Computed values

KNaAl2Ge2 (P4mm), at 6 GPa
functional: r2SCAN meta-GGA
remark: without LO-TO splitting
highest zone-center phonon: 368 cm-1

Mo₄Al (I4/m)
functional: EAM (force field)
remark: without LO-TO splitting
highest zone-center phonon: 294 cm-1

Ta₄Nb₅ (I4/mmm)
functional: GGA-PBEsol
remark: without LO-TO splitting
highest zone-center phonon: 189 cm-1

CaRuFeP₂ (I4̄m2)
functional: MACE-MPA-0 (machine-learned potential)
remark: without LO-TO splitting
highest zone-center phonon: 340 cm-1

Nb2HfTaC2N2 (C2/m)
functional: SevenNet-0 (machine-learned potential)
remark: without LO-TO splitting
highest zone-center phonon: 599 cm-1

NbZnCd₂In₃ (C2/m)
functional: GGA-PBEsol
remark: without LO-TO splitting
highest zone-center phonon: 214 cm-1

URhGa5 (P4/mmm), +2.4% uniaxial strain along [100], other dimensions held
functional: MACE-MPA-0 (machine-learned potential)
remark: without LO-TO splitting
highest zone-center phonon: 240 cm-1

Nb₆CuP₂ (P6̄2m)
functional: GGA-PBEsol
remark: without LO-TO splitting
highest zone-center phonon: 367 cm-1

Cd4HgSeTe4 (I4mm)
functional: PET-OMAD-S (machine-learned potential)
remark: without LO-TO splitting
highest zone-center phonon: 144 cm-1

CrCo2Ni9 (P4/mmm)
functional: MEAM (force field)
remark: without LO-TO splitting
highest zone-center phonon: 311 cm-1

VTi₂Si₂C₅ (P3m1)
functional: MACE-MPA-0 (machine-learned potential)
remark: without LO-TO splitting
highest zone-center phonon: 708 cm-1

MnPdNi₅ (Imm2)
functional: PET-OMat-S (machine-learned potential)
remark: without LO-TO splitting
highest zone-center phonon: 269 cm-1

PuSi (Fm3̄m)
functional: GAM
remark: not the ground state; without LO-TO splitting
highest zone-center phonon: 215 cm-1

CaGeS₂ (Fd3̄m)
functional: vdW-DF3-opt2
remark: without LO-TO splitting
highest zone-center phonon: 259 cm-1

C15 ZrCo₂ (Fd3̄m), +1.5% biaxial strain in the (001) plane
functional: MACE-MPA-0 (machine-learned potential)
remark: without LO-TO splitting
highest zone-center phonon: 272 cm-1

YSc₂InAs (P4/mmm)
functional: BLYP
remark: without LO-TO splitting
highest zone-center phonon: 374 cm-1